DFT results

compound	space group	case	measured	method	result
S<sub>3</sub>Se<sub>3</sub>Ti<sub>2</sub>Zr	P3m1, trigonal	-	-	rVV10	average volume per atom 22 Å3/atom
HgS<sub>2</sub>Sn	P3m1, trigonal	-	-	N12-SX	calculated E<sub>g</sub> 0.6 eV
half-Heusler AsHfIr	-	-	-	MS0	ΔE<sub>f</sub> -1.0 eV per atom
Tl2O2ClI	Pmm2	+2.4% biaxial strain in the (001) plane	-	r²SCAN+D3(BJ)	lowest zone-centre optic mode frequency (negative when imaginary) 27.74 1/cm
VRh3	P63/mmc	-	-	optB88-vdW	density of states within about 0.2 eV of the Fermi energy 0.693 states/eV per atom
AlAu	P-3m1, trigonal	superlattice, 4/4 stacking	AlAu (monoclinic B31, P21/m): band gap 0 eV (metallic, no gap)	DFT-HSE06	calculated E<sub>g</sub> 0.0 eV
AsBi<sub>6</sub>La<sub>3</sub>Sb<sub>2</sub>	C2/m, monoclinic	-	-	DFT-HSE06	calculated E<sub>g</sub> 0.0 eV
HfZn<sub>3</sub>Zr<sub>2</sub>	P4/mmm, tetragonal	-	-	DFT-PBEsol	Poisson's ratio ν<sub>H</sub> in the Hill approximation 0.312; longitudinal wave velocity of the polycrystalline aggregate 4.681 km s⁻¹; polycrystalline shear wave velocity 2.447 km s⁻¹; θ<sub>D</sub> from the mean sound velocity 313.0 K